formula	space group	system	functional	remark	result
tetragonal AuInTe₂	I-42d, #122	with the lattice vectors of AgInTe₂	r2SCAN	-	average nearest-neighbor distance 2.786 Å; average of the 4 shortest interatomic distances from the Au site 2.763 Å
tetragonal Co₄Ni₂Al₃In₃	I4/mmm, #139	-	BEEF-vdW	-	volume 13.9 Å³/atom
V4Ga2CN	P-3m1	-	PBEsol	-	ΔE_f -0.75 eV atom⁻¹
orthorhombic LaAuSi	Pmma, #51	-	PBEsol	without LO-TO splitting	highest optical phonon frequency at Γ 356 cm-1